DFT results

## 5-layer stack of BN in Ab Ca Ac Ca Ab stacking, atomic planes listed from the bottom, A/B/C for anions and a/b/c for cations
r2SCAN+rVV10 results
remark: not checked against measurements
electrostatic potential offset of layer 5 relative to layer 4 (averaged over each layer's atoms, layers labelled from the bottom): 90.9 mV
net electron transfer from layer 4 to the overlying layer 5: -2.96 ×10¹² cm⁻²

## a 5-layer stack of MoS2 in AbA BcB AbA CaC AcA stacking, sites lettered from the bottom, anions in capitals
r2SCAN+rVV10 results
remark: not checked against measurements
electrostatic potential offset of layer 5 relative to layer 4 (averaged over each layer's atoms, layers labelled from the bottom): -7.6 mV
net electron transfer from layer 4 to the overlying layer 5: 0.10 ×10¹² cm⁻²

## 5-layer stack of WSe2 in AbA CaC BcB AbA BaB stacking, atomic planes listed from the bottom, A/B/C for anions and a/b/c for cations
r2SCAN+rVV10 results
remark: not checked against measurements
electrostatic potential offset of layer 5 relative to layer 4 (averaged over each layer's atoms, layers labelled from the bottom): -6.8 mV
net electron transfer from layer 4 to the overlying layer 5: 0.11 ×10¹² cm⁻²